## Ac2SI2 (R-3m)
r2SCAN+rVV10 results
avg. Bader vol. (Ac): 27.9 Å3
avg. Bader vol. (S): 29.8 Å3
avg. Bader vol. (I): 49.6 Å3

## In2Zr3OF12 (R-3m)
r2SCAN meta-GGA results
avg. Bader vol. (In): 28.5 Å3
avg. Bader vol. (Zr): 9.4 Å3
avg. Bader vol. (O): 12.8 Å3
avg. Bader vol. (F): 13.3 Å3

## CaRh4In (F-43m)
r2SCAN meta-GGA results
avg. Bader vol. (Ca): 11.9 Å3
avg. Bader vol. (Rh): 17.8 Å3
avg. Bader vol. (In): 18.1 Å3

## Fr6PbF8 (R-3)
r2SCAN meta-GGA results
avg. Bader vol. (Fr): 38.9 Å3
avg. Bader vol. (Pb): 21.1 Å3
avg. Bader vol. (F): 17.9 Å3